DFT results

| formula | symmetry | system | functional | remark | result |
|---|---|---|---|---|---|
| trigonal Al₃Pd₂ | P3̄m1, trigonal | (V_Al–Oᵢ) defect complex, Al(2d) vacancy | RPBE + defect scattering theory | not checked against measurements; only metastable, as the same atoms are lower as a pair | isotropic average of the dilute-limit defect resistivity per at.% 26.1 μΩ cm per at.% |
| CoSi2 | Fm-3m | added B atom, having taken the site of one Co, which it pushed off | PBEsol + defect scattering theory | not checked against measurements; less reliable, as a host atom has left its site; probably only metastable against splitting into two defects | residual resistivity increase per at.% of defects, dilute limit 17.5 μΩ cm per at.% |
| hexagonal WAl₅ | P6₃22, hexagonal | (V_Al–Cᵢ) defect complex, Al vacancy at Wyckoff 2b | PBEsol + defect scattering theory | not checked against measurements; only the initial slope, as a whole at.% may add far less | isotropic average of the dilute-limit defect resistivity per at.% 35.5 μΩ cm per at.% |
| tetragonal Al₃Os₂ | I4/mmm, tetragonal | O at a vacancy of Os near Os on Al's site, replacing one 4e Al atom | LAK + defect scattering theory | not checked against measurements; spin-orbit coupling would change it | isotropic average of the dilute-limit defect resistivity per at.% 84.7 μΩ cm per at.% |
| monoclinic Mo₃Al₈ | C2/m, monoclinic | (V_Al–Oᵢ) defect complex, V_Al(4i) whose nearest Al neighbor lies at 2.65 Å, β = 101° | r²SCAN + defect scattering theory | not checked against measurements; only the initial slope, as a whole at.% may add far less; may not be converged with the cell's size | isotropic average of the dilute-limit defect resistivity per at.% 4970 μΩ cm per at.%; residual resistivity increase per at.% of defects along [100], dilute limit 3350 μΩ cm per at.%; dilute-limit defect resistivity per at.% for current along b 7560 μΩ cm per at.%; specific residual resistivity along the c axis (dilute limit) 4310 μΩ cm per at.% |